DFT results

crystal	system	functional	remark	result
amorphous SiO2 surface bearing 4.1 OH groups per nm²	reaction O-[C4H12NSi]* + Hf(OtBu)4 → O-Hf(OtBu)3* + [C4H12NSi]OtBu (Hf(OtBu)4 = tetrakis(tert-butoxo)hafnium) at a full inhibitor layer of bis(dimethylamino)dimethylsilane (bound by SiMe2(NMe2)2 + H* → SiC4H12N* + C2H7N; 2.1 per nm²), less one molecule per cell,, lateral cell area: 1.45 nm²	r²SCAN+rVV10	not checked against measurements; crowded by its periodic images; from a constrained structure, not a true saddle; one patch of a glass that a learned potential made; the reference layer relaxed to a lower form; the slab has a lower form	surface reaction barrier starting from the adsorbed state 1.94 eV
(111)-oriented silicon in which every top surface atom carries one H atom	etch step (*Si)SiH3 + HF(g) + H2O(g) → *SiH + H2O(g) + SiH3F(g) (HF breaking the last Si-Si back bond, with H2O as the proton's relay), periodic slab with a lateral area of 1.15 nm²	r²SCAN+rVV10	this method missed its lab check on barriers	E_act (adsorbed reactants → TS) 1.26 eV; transition-state energy relative to the separated reactants 0.55 eV; energy barrier for the back reaction from the adsorbed product complex 1.90 eV